Calculated properties

isolated Na adatom on monolayer-H-covered diamond(111), one H bonded to each top C atom | r²SCAN+rVV10 | adatom–H bond length (shortest) at the lowest-barrier diffusion transition state 3.11 angstrom | perpendicular height at the transition state for the most favourable hop, referenced to the clean surface's highest atom 2.92 angstrom | Bader partial charge at the lowest-barrier hop's transition state 0.10 e | Hirshfeld spin moment (absolute value) of the diffusing adatom at the top of the lowest hopping barrier 0.82 Bohr magnetons
a single Pd adatom on Ru(0001), with a full layer of H in fcc hollows | r²SCAN+rVV10 | adatom–H bond length (shortest) at the lowest-barrier diffusion transition state 1.65 angstrom | perpendicular height at the transition state for the most favourable hop, referenced to the clean surface's highest atom 1.18 angstrom | Bader partial charge at the lowest-barrier hop's transition state 0.05 e | Hirshfeld spin moment (absolute value) of the diffusing adatom at the top of the lowest hopping barrier 0.00 Bohr magnetons